First-principles data

Task: estimate the GGA-PBEsol result for a neutral vacancy on the Nb sublattice in C2 Hf1 Nb1 (P4/mmm) (calculated in a cell of 32 atoms).
Answer: DOS near EF (about ±0.4 eV) 0.264 states/eV per atom

Q: What does r²SCAN give for Ta3Mo3N4 (P4mm)?
A: The DOS near EF (about ±0.4 eV) is 0.306 states/eV per atom.

Q: What does optB88-vdW give for Au5 Cu1 Sn6 (P-3m1)?
A: The DOS near EF (about ±0.4 eV) is 0.352 states/eV per atom.

Q: What does GGA-PBEsol give for cubic Laves phase YAl2 (remark: doubtful)?
A: The DOS near EF (about ±0.4 eV) is 0.505 states/eV per atom.

Q: What does r²SCAN give for Pt1 Rh1 (R-3m)?
A: The DOS near EF (about ±0.4 eV) is 1.512 states/eV per atom.

Q: What does GGA-PBEsol give for Al at the Si position (site 2 of 5) in C3 Ge2 Si5 (Cm) (1 of 15 replaced)?
A: The DOS near EF (about ±0.4 eV) is 0.184 states/eV per atom.

Task: estimate the GGA-PBE result for Co1 Pt1 Si2 Ti2 (P21/m).
Answer: DOS near EF (about ±0.4 eV) 0.651 states/eV per atom

Q: What does r²SCAN give for Zn at the Al position in Al2 Th1 (Fd-3m) (1 of 16 replaced)?
A: The DOS near EF (about ±0.4 eV) is 0.760 states/eV per atom.

Q: What does GGA-PBE give for a neutral H interstitial defect in B6 Ti1 W2 (R-3m) (calculated in a cell of 36 atoms)?
A: The DOS near EF (about ±0.4 eV) is 0.384 states/eV per atom.

Q: What does LDA give for Bi substituting for Ta in TiTaCN (R3m) (1 in 7)?
A: The DOS near EF (about ±0.4 eV) is 0.321 states/eV per atom.

Task: estimate the AM05 result for LiGaTe2 (R3m).
Answer: DOS near EF (about ±0.4 eV) 0.096 states/eV per atom

Task: estimate the r²SCAN result for a neutral vacancy on the O sublattice (1-fold site) in O3 Pb1 V1 (P4mm) (calculated in a cell of 30 atoms).
Answer: DOS near EF (about ±0.4 eV) 0.139 states/eV per atom, DOS spin polarization near EF 95.58 %, total magnetization of the cell 8 Bohr magnetons and largest on-site spin moment 1.731 Bohr magnetons

Q: What does GGA-PBE give for Ge2 Pb1 Si1 (Cm)?
A: The DOS near EF (about ±0.4 eV) is 0.139 states/eV per atom and the maximum zone-centre vibrational frequency of the computational cell is 360.6 1/cm.

Q: What does GGA-PBE give for C15 ScAl2 (Fd-3m)?
A: The DOS near EF (about ±0.4 eV) is 0.552 states/eV per atom.

Task: estimate the RPBE result for LuYIr6B2C2 (P-6m2).
Answer: DOS near EF (about ±0.4 eV) 0.374 states/eV per atom

Task: estimate the GFN1-xTB (tight binding) result for ordered Ge0.125Si0.875 (R3).
Answer: DOS near EF (about ±0.4 eV) 0.231 states/eV per atom

Task: estimate the r²SCAN result for Ge6 Hf3 Ni7 Zr1 (R-3m).
Answer: DOS near EF (about ±0.4 eV) 0.723 states/eV per atom

Q: What does rSCAN give for S substituting for P in Pb2PF (R-3m) (25% S) (remark: doubtful)?
A: The DOS near EF (about ±0.4 eV) is 0.196 states/eV per atom.

Q: What does LDA give for a neutral vacancy on the Sn sublattice in Mg1 Sb2 Sn1 (R3m) (calculated in a cell of 28 atoms)?
A: The DOS near EF (about ±0.4 eV) is 0.255 states/eV per atom.

Q: What does r²SCAN give for Ta at the Zr position (site 3 of 3) in Hf2 N6 Nb1 Zr3 (P3m1) (Ta doping level: 16.7%)?
A: The DOS near EF (about ±0.4 eV) is 0.263 states/eV per atom.

Task: estimate the r²SCAN result for Ge4 Li9 (P63/mmc).
Answer: DOS near EF (about ±0.4 eV) 0.197 states/eV per atom

Task: estimate the r²SCAN+SOC result for a neutral V vacancy in C15 TaV2 (Fd-3m) (24-atom cell) (remark: doubtful).
Answer: DOS near EF (about ±0.4 eV) 0.974 states/eV per atom

Task: estimate the r²SCAN+D3(BJ) result for Sn at the Ti position in 1T-TiSe2 (1 of 9 replaced).
Answer: DOS near EF (about ±0.4 eV) 0.274 states/eV per atom

Task: estimate the GGA-PBE result for a neutral Al-on-Ir antisite defect (site 3 of 3) in Al6 Co1 Ir5 (Cmmm) (calculated in a cell of 36 atoms).
Answer: DOS near EF (about ±0.4 eV) 0.302 states/eV per atom, DOS spin polarization near EF 16.09 %, total magnetization of the cell 1.606 Bohr magnetons and largest on-site spin moment 0.698 Bohr magnetons